First-principles data

| compound | space group | case | expt. | method | result |
|---|---|---|---|---|---|
| Sc₇Ge₂Te₂ | #44 | (011) surface, outermost layer Sc, subsurface Sc and Te | - | r2SCAN | average surface energy 0.88 J/m²; mean direction-averaged surface stress (tensile positive) 0.8 N/m |
| CuZn₂AlS₄ (copper zinc aluminum sulfide) | #121 | (110) surface, outermost layer Zn₂S₂, subsurface CuAlS₂ and, on the other side, outermost layer CuAlS₂, subsurface Zn₂S₂ | - | r2SCAN | average surface energy 0.61 J/m²; mean direction-averaged surface stress (tensile positive) 0.2 N/m |
| Mn₂Ge (manganese germanide) | #194 | (0001) surface, outermost layer half a layer of Mn, subsurface MnGe and Mn | - | r2SCAN | average surface energy 1.22 J/m²; mean direction-averaged surface stress (tensile positive) 0.8 N/m |
| La₃SbSe₆ | #36 | (111) surface, outermost layer La, subsurface Se and, on the other side, outermost layer Sb, subsurface 2 Se | - | r2SCAN+rVV10 | average surface energy 0.48 J/m²; mean direction-averaged surface stress (tensile positive) 0.4 N/m |
| MgBa₃GeN₄ | #52 | (011) surface, outermost layer Ba, subsurface MgN₂ and, on the other side, outermost layer Ge, subsurface BaN | - | r2SCAN | average surface energy 0.93 J/m²; unoccupied surface-state position below the conduction band edge 0.79 eV; mean direction-averaged surface stress (tensile positive) 0.5 N/m |
| GaInCuAgTe₄ | #82 | (101) surface, outermost layer Te, subsurface Ga and, on the other side, outermost layer Cu, subsurface Te | - | r2SCAN+rVV10 | average surface energy 0.47 J/m²; mean direction-averaged surface stress (tensile positive) 0.3 N/m |
| intermetallic BaAuSn₃ | #107 | (101) surface, outermost layer half a layer of Ba, subsurface Sn and Au and, on the other side, outermost layer half a layer of Ba, subsurface Sn and Sn | - | r2SCAN | average surface energy 0.60 J/m²; mean direction-averaged surface stress (tensile positive) 0.8 N/m |
| In₃GaP₄ (indium gallium phosphide) | #215 | (210) surface, outermost layer half a layer of P, subsurface 2 In and, on the other side, outermost layer half a layer of P, subsurface P and InGa | - | r2SCAN | average surface energy 1.01 J/m²; mean direction-averaged surface stress (tensile positive) 1.1 N/m |
| cubic SrRuO3 | Pm-3m | (100) surface, ending in SrO over RuO2 and, on the other side, ending in RuO2 over SrO | - | r2SCAN | average surface energy 1.20 J/m²; mean direction-averaged surface stress (tensile positive) 2.7 N/m |
| intermetallic Cu₃Sn | #63 | (110) surface, outermost layer Cu, subsurface Cu, Sn, Cu and Sn and, on the other side, outermost layer Cu, subsurface Cu, Cu, Cu, Sn, Cu and Sn | - | r2SCAN | average surface energy 1.10 J/m²; mean direction-averaged surface stress (tensile positive) 1.5 N/m |
| intermetallic SmMgPd | #189 | (112̄0) surface, outermost layer half a layer of Mg, subsurface 2 Sm and, on the other side, outermost layer half a layer of Mg, subsurface 2 Mg | - | r2SCAN | average surface energy 1.09 J/m²; mean direction-averaged surface stress (tensile positive) 1.1 N/m |
| intermetallic W₇Mo | #229 | (211) surface, outermost layer W₃Mo, subsurface 4 W and, on the other side, outermost layer 4 W, subsurface W₃Mo | - | r2SCAN | average surface energy 3.65 J/m²; mean direction-averaged surface stress (tensile positive) 2.9 N/m |
| intermetallic ScMnRh₂ | #123 | (001) surface, outermost layer ScMn, subsurface 2 Rh and, on the other side, outermost layer 2 Rh, subsurface ScMn | - | r2SCAN | average surface energy 2.19 J/m²; mean direction-averaged surface stress (tensile positive) 1.3 N/m |
| intermetallic Ca₄ScZn₅ | #123 | (100) surface, outermost layer Ca₄Sc, subsurface 5 Zn and, on the other side, outermost layer 5 Zn, subsurface Ca₄Sc | - | r2SCAN | average surface energy 1.03 J/m²; mean direction-averaged surface stress (tensile positive) 0.5 N/m |
| linnaeite (cobalt(II,III) sulfide) | - | (100) surface, outermost layer half a layer of Co, subsurface 2 S | - | r2SCAN | average surface energy 0.93 J/m²; mean direction-averaged surface stress (tensile positive) -0.4 N/m |
| Heusler SnHfPd₂ | #225 | (111) surface, outermost layer Sn, subsurface Pd and, on the other side, outermost layer Pd, subsurface Hf | - | r2SCAN | average surface energy 1.47 J/m²; mean direction-averaged surface stress (tensile positive) 1.6 N/m |
| YAgZrS₄ (yttrium silver zirconium sulfide) | #74 | (001) surface, outermost layer Zr₂S₄, subsurface Ag and, on the other side, outermost layer Ag, subsurface 2 S | - | r2SCAN | average surface energy 0.63 J/m²; offset of occupied surface levels above the VB edge 0.38 eV; mean direction-averaged surface stress (tensile positive) -0.2 N/m |
| Sr₃Ta₄O₁₂ (strontium tantalum oxide) | #204 | (110) surface, outermost layer 3 O (out of 4 O), subsurface Sr₂Ta₂O₂ and, on the other side, outermost layer O (out of 4 O), subsurface SrTa₂O₂, 4 O and Sr₂Ta₂O₂ | - | r2SCAN | average surface energy 1.59 J/m²; mean direction-averaged surface stress (tensile positive) 0.2 N/m |
| intermetallic Sr₃GaAlSn₂ | #44 | (001) surface, outermost layer Sr, subsurface Sn | - | r2SCAN | average surface energy 0.40 J/m²; mean direction-averaged surface stress (tensile positive) 0.6 N/m |
| LaPtGa2Ge | I4mm | (101) surface, ending in half a plane of La over Ga | - | r2SCAN | average surface energy 1.25 J/m²; mean direction-averaged surface stress (tensile positive) 1.3 N/m |
| Mo₃B₂ (molybdenum boride) | #127 | (110) surface, outermost layer half a layer of B, subsurface Mo and, on the other side, outermost layer half a layer of B, subsurface Mo₂B₂ | - | r2SCAN | average surface energy 3.17 J/m²; mean direction-averaged surface stress (tensile positive) 3.8 N/m |
| SiC | P63mc | (10-12) surface, ending in C over Si (out of SiC), C, C, half a plane of Si, Si (out of SiC), SiC (out of SiC2), C, C, 2 Si, Si (out of SiC), 2 C, C, Si, 2 Si (out of Si2C) and SiC and, on the other side, ending in C (out of Si2C) over Si, C (out of SiC), Si, C (out of SiC2), C (out of SiC), half a plane of Si, Si, SiC, Si, 2 C, C (out of SiC), Si2C, Si, Si, C, 2 C, SiC, 2 Si, Si and C | SiC (hexagonal, P63mc): mean surface energy = 3 J/m² | r2SCAN | average surface energy 3.96 J/m²; mean direction-averaged surface stress (tensile positive) 0.4 N/m |
| intermetallic Zr₅AlPb₃ | #193 | (0001) surface, outermost layer Zr (out of Zr₂Al), subsurface Zr₃Pb₃ and, on the other side, outermost layer ZrAl (out of Zr₂Al), subsurface Zr₃Pb₃ | - | r2SCAN | average surface energy 1.56 J/m²; mean direction-averaged surface stress (tensile positive) 1.5 N/m |
| SnCdCu₂TeSe₃ | #8 | (201̄) surface, outermost layer Cu₂TeSe, subsurface CdSe₂ and, on the other side, outermost layer Sn, subsurface CdSe₂ | - | r2SCAN+rVV10 | average surface energy 0.54 J/m²; mean direction-averaged surface stress (tensile positive) 0.8 N/m |
| trizinc dinitride | #206 | (110) surface, outermost layer Zn₂N, subsurface Zn₂N₂ and, on the other side, outermost layer Zn, subsurface Zn₂N | - | r2SCAN | average surface energy 1.10 J/m²; mean direction-averaged surface stress (tensile positive) 0.2 N/m |
| BaRhIrO₆ (barium rhodium iridium oxide) | #149 | (101̄0) surface, outermost layer half a layer of BaO₂, subsurface Rh and, on the other side, outermost layer half a layer of BaO₂, subsurface Ir | - | r2SCAN | average surface energy 1.11 J/m²; mean direction-averaged surface stress (tensile positive) 0.0 N/m |
| Sc₄TiN₅ (scandium titanium nitride) | #139 | (101) surface, outermost layer half a layer of Sc, subsurface N, Sc, N, Sc, N and Ti and, on the other side, outermost layer half a layer of Sc, subsurface N, Sc, N and Ti | - | r2SCAN | average surface energy 2.96 J/m²; mean direction-averaged surface stress (tensile positive) -0.2 N/m |
| Y8CoIn3 | P63mc | (0001) surface, ending in Y over 3 Y and, on the other side, ending in 3 Y over Y | - | r2SCAN | average surface energy 1.25 J/m²; mean direction-averaged surface stress (tensile positive) 1.2 N/m |
| intermetallic Ba₉In₄ | #87 | (100) surface, outermost layer In, subsurface Ba and, on the other side, outermost layer Ba, subsurface In | - | r2SCAN | average surface energy 0.40 J/m²; mean direction-averaged surface stress (tensile positive) 0.2 N/m |
| intermetallic Ca₂Cu₅Al₅ | #47 | (010) surface, outermost layer CaCu₂Al, subsurface 2 Al and, on the other side, outermost layer 2 Al, subsurface CaCu₃ | - | r2SCAN | average surface energy 1.37 J/m²; mean direction-averaged surface stress (tensile positive) 0.5 N/m |
| Hf₂InN (hafnium indium nitride) | #194 | (0001) surface, outermost layer Hf, subsurface N and, on the other side, outermost layer In, subsurface Hf | - | r2SCAN | average surface energy 1.86 J/m²; mean direction-averaged surface stress (tensile positive) 1.9 N/m |
| La₃Ga₅TaO₁₄ (lanthanum gallium tantalum oxide) | #150 | (101̄0) surface, outermost layer Ga, subsurface O and, on the other side, outermost layer O, subsurface GaO | - | r2SCAN | average surface energy 0.96 J/m²; mean direction-averaged surface stress (tensile positive) 1.7 N/m |